Simulation summary

1. a-SiO2 with an OH site density of 4.1 sites/nm², reaction O-H* + WCl5 → O-WCl4* + HCl, 1.45 nm² cell: r²SCAN+rVV10 (remark: this method missed its lab check on barriers; a lower path may exist; one patch of a glass that a learned potential made; the saddle may be that of another motion; the slab has a lower form) activation barrier (from the adsorbed state) 0.62 eV, transition-state energy (relative to the separated reactants) -0.55 eV